Simulation summary

crystal & case & method & remark & width of a shear domain wall (Frenkel-Kontorova model) [nm] \\
\hline
a bilayer of WSSe (S-W-Se from the bottom) on WSSe (Se-W-S from the bottom) sliding from AbA BcB to AbA CaC stacking & at +4% biaxial strain, sites lettered from the bottom, anions in capitals & optB86b-vdW & the same calculation in r2SCAN+rVV10 missed its lab check; sensitive to the choice of valence shells & 3.59 \\